Calculations on tetragonal TiCo2Al3 (P4/mmm, no. 123) with vdW-DF-cx yield a cell volume per atom of 12.8 Å3/atom.
Calculations on tetragonal TiMo2Cr (P4/mmm, no. 123) with MS0 yield a cell volume per atom of 14.6 Å3/atom.